Within HSE06 + SOC, the In0.4375Al0.5Ga0.0625As0.75Sb0.25/In0.4375Al0.5Ga0.0625As0.25Sb0.75 heterojunction, pseudomorphic on GaSb(001) is found to have a conduction band offset (In0.4375Al0.5Ga0.0625As0.25Sb0.75 relative to In0.4375Al0.5Ga0.0625As0.75Sb0.25) of 0.377 eV, a valence band offset (In0.4375Al0.5Ga0.0625As0.75Sb0.25 relative to In0.4375Al0.5Ga0.0625As0.25Sb0.75) of -0.289 eV, a calculated band gap Eg of In0.4375Al0.5Ga0.0625As0.75Sb0.25 of 0.897 eV and a calculated band gap Eg of In0.4375Al0.5Ga0.0625As0.25Sb0.75 of 0.985 eV.

Within r2SCAN+rVV10, Nb(110) on ZrO2(001) (tetragonal zirconia structure) (remark: this method failed a lab check: a work of adhesion's change between two substrates) is found to have a W_sep of 2.57 J/m², a work of adhesion Wad (at most 2γ_metal) of 2.57 J/m² and an equilibrium wetting angle θeq of 87.9 degrees.

a Nb2CS2 contact to ML WS2 was studied in r2SCAN+rVV10 with HSE06 band edges (remark: this method failed a lab check: a barrier's change between two contacts, against spectra), where its n-type SBH equals 1.74 eV and its p-type SBH equals 0.327 eV.

P63/mcm Ti5Si3(0001) on Fm-3m PbSe(111) was studied in r2SCAN+rVV10 with HSE06 band edges (remark: this method failed a lab check: a barrier's change between two metals on one substrate), where its p-type SBH equals 0.794 eV.

Within r2SCAN+rVV10 with HSE06 band edges, the RbCl(100)/Ca2GeO4(101) interface is found to have a valence band offset (RbCl relative to Ca2GeO4) of -1.01 eV and a conduction band offset (RbCl relative to Ca2GeO4) of -0.175 eV.

Within r2SCAN+rVV10 with HSE06 band edges, the LiF(100)/La2O2S(0001) interface, fit 2 is found to have a valence band offset (LiF relative to La2O2S) of -3.90 eV and a conduction band offset (LiF relative to La2O2S) of 3.87 eV.

Within r2SCAN, the (0001) surface of Hf3InB4 in P-6m2 is found to have a surface energy σ of 1.70 J/m².

a FeNi3(100)/Si(100) stack was studied in r2SCAN+rVV10 (remark: this method failed a lab check: work of separation), where its W_sep equals 3.40 J/m².

Within r2SCAN+rVV10, Ta3CN2 in P-62m (partner: Cu(111)) is found to have a r2SCAN+rVV10 work of adhesion Wad with Cu(111) of 2.91 J/m², an adhesion-to-cohesion ratio for contact with copper (111) at the r²SCAN-rVV10 level of 0.78 and an excess energy per unit area of the interface with copper (111) at the r²SCAN+rVV10 level of 2.21 J/m².

Within r2SCAN+rVV10, a ZnTe(110)/SrAs(10-10) stack is found to have a W_sep of 0.786 J/m², a d_min (film–substrate) of 2.43 Å and an interfacial dipole of 1.14 eV.

Within r2SCAN+rVV10 with HSE06 band edges, the GaP(110)/ScAlN2(110) [wurtzite (10-10)] interface is found to have a valence band offset (GaP relative to ScAlN2) of 1.45 eV and a conduction band offset (GaP relative to ScAlN2) of -0.551 eV.

Within r2SCAN+rVV10 with HSE06 band edges, the MgI2(0001)/Li2CeP2(0001) interface is found to have a valence band offset (MgI2 relative to Li2CeP2) of -2.93 eV and a conduction band offset (MgI2 relative to Li2CeP2) of -0.225 eV.